[optB86b-vdW] Na6BiNb5F36 (#1): mass density = 3.53 g cm⁻³, decomposition energy (negative if stable) = 44 meV per atom
[hybrid DFT (HSE06)] Ba4Be4Ge19 (I-43m): calculated electronic band gap = 0.78 eV